HSE06 hybrid DFT run on MnFeGaO4 in Imma, No. 74, temperature: 300 finished: fraction of the scattering of heat-carrying phonons arising from four-phonon (4ph) processes in an HSE06 Boltzmann transport calculation at 300 K = 4.2 %, Λ50 at 300 K (phonon BTE, HSE06) = 111.9 nm
HSE06 hybrid DFT run on Na3MoO4 in Pmn21, No. 31, temperature: 300 finished: fraction of the scattering of heat-carrying phonons arising from four-phonon (4ph) processes in an HSE06 Boltzmann transport calculation at 300 K = 21.0 %, Λ50 at 300 K (phonon BTE, HSE06) = 18.0 nm
HSE06 hybrid DFT run on delafossite cuprous ferrite in R-3m, No. 166, temperature: 300 finished: fraction of the scattering of heat-carrying phonons arising from four-phonon (4ph) processes in an HSE06 Boltzmann transport calculation at 300 K = 11.0 %, Λ50 at 300 K (phonon BTE, HSE06) = 125.9 nm
HSE06 hybrid DFT run on orthorhombic perovskite ScVO3, temperature: 300 finished: fraction of the scattering of heat-carrying phonons arising from four-phonon (4ph) processes in an HSE06 Boltzmann transport calculation at 300 K = 10.4 %, Λ50 at 300 K (phonon BTE, HSE06) = 10.9 nm